Simulation summary

At the r2SCAN+rVV10 level, the clean Al(110) surface after uptake of 6.7 Br atoms/nm² (in-plane supercell area: 0.90 nm2) (remark: from a provisional projection) shows a mean ICOHP of the intact back bonds to Al before the modification (surface Al bonded to 1 Br of the added atoms) of -2.21 eV and a mean ICOHP of the intact back bonds to Al after the modification (surface Al bonded to 1 Br of the added atoms) of -2.09 eV.